Calculated properties

[BEEF-vdW] MoTa₅ (P2/m): density of states within about 0.4 eV of the Fermi level = 1.162 states/eV per atom
[r2SCAN meta-GGA] FeLaC (P4/nmm): density of states within about 0.4 eV of the Fermi level = 0.962 states/eV per atom, highest zone-centre vibration of the computed cell = 561.7 cm⁻¹
[GGA-PBEsol] Zn₆Ru₂Cd₃Ca (R3m): density of states within about 0.4 eV of the Fermi level = 0.421 states/eV per atom, shear modulus (Hill average) = 40.80 GPa, Young's modulus (Hill average) = 108.2 GPa, highest zone-centre vibration of the computed cell = 281.3 cm⁻¹, energy of mixing from Ca2RuZn3 and Cd2RuZn3 in the R-3m structure = -22.33 meV/atom, Poisson's ratio (Hill average) = 0.327
[DFT-LDA] WMo₂Nb (P4/mmm): density of states within about 0.4 eV of the Fermi level = 0.496 states/eV per atom, energy of mixing from NbW3 and NbMo3 in the P4/mmm structure = -21.05 meV/atom
[TM] W₃IrO₈ (Immm): density of states within about 0.4 eV of the Fermi level = 0.478 states/eV per atom
[HSE06 hybrid DFT] cupric sulfide (P6₃mc), -1.2% (0001) biaxial strain: density of states within about 0.4 eV of the Fermi level = 0.610 states/eV per atom, energy relative to the unstrained cell = 1.187 meV/atom, mean in-plane stress, positive in tension = -0.902 GPa
[DFT-LDA] Rh₂Ba₂Si₃Ge₃ (C2): density of states within about 0.4 eV of the Fermi level = 0.428 states/eV per atom
[HISS] InNiPtSc (I4̄m2): density of states within about 0.4 eV of the Fermi level = 0.381 states/eV per atom, highest zone-centre vibration of the computed cell = 252.9 cm⁻¹